First-principles data

crystal  space group  case  functional  remark  surface energy per unit area [J/m^2]
ZrTa<sub>2</sub>Nb<sub>3</sub> (110) surface  P4/mmm  thickness t = 7.0 Å  AM05  doubtful: it includes the strain energy of another functional's geometry  2.4
AuCu3Al2  I41/amd  (001) surface, 5.7 Å film  DFT (PBEsol)  -  1.8